crystal	symmetry	functional	remark	E_mix (ref. BaHSeI and BaHSeBr, both P63mc) [meV per atom]
Ba₄H₄Se₄I₃Br	Cm	PBEsol+D3(BJ)	doubtful: it includes the strain energy of another functional's geometry	4.504